CdHgSSe in R3m, bismuth atom occupying a cadmium lattice site (Bi_{Cd}), substitution level 1/7 by PET-OMat-S+D3(BJ) (machine-learned potential) -> substitution energy E_sub 1.17 eV